Simulation summary

1. N vacancy near the interface of SiO2 on Si3N4 (model 2), 0.4 Å from interface 2 in a-SiO2, coordinated by 3 Si: HSE06 (remark: one site in one model; a metastable level; includes a wider rearrangement of the stack; the defect moves or rebonds away from this site; this method missed its lab check) thermodynamic charge-state transition energy (+1/0) measured from the valence band top of amorphous Si3N4 2.90 eV, CTL (+1/0) depth below the a-Si3N4 CBM 1.55 eV, thermodynamic charge-state transition energy (+1/0) measured from the valence band top of amorphous SiO2 5.52 eV, CTL (+1/0) depth below the a-SiO2 CBM 1.95 eV